DFT results

W2NbCN2 (Imm2) by GGA-PBEsol → room-temperature resistivity 26.0 uOhm cm